First-principles data

Formula	Symmetry	System	Theory	Ionization potential [eV]
ZnMoO₄(110)	P2/c	3.6 Å film	HISS	9.4
HfTe(112̄0)	P6̄m2	7.4 Å film	WC+SOC	3.8
In₂SnO₅(001)	Cmcm	5.2 Å film	r2SCAN+rVV10	5.7
Cu2SiSe3	Cmc21	(100) surface, 5.7 Å film	HSE06	5.7